Simulation summary

crystal, case, method, remark, Bader effective charge of ruthenium in the ground state [e], "net Bader charge of the core-ionized ruthenium atom, core-hole charge included [e]", initial-state ΔBE(Ru 3d5/2) range across like atoms (max − min) [eV]
Ru(0001) with a quarter monolayer of atomic oxygen adsorbed at hcp hollows in a (2×2) arrangement, "surface Ru atom (bonded to O and 9 Ru, and to In of the adsorbate; 1.2 Å below the adsorbate-free surface's top heavy atom; one of 3 alike) beside intact adsorbed InCl3, adsorbate coverage of 0.99 per nm²", r2SCAN on r2SCAN+rVV10 geometries, "partly dissociated, with a bond stretched by over 18%; at best metastable, as a reacted form is lower", 0.19, -0.12, 0.14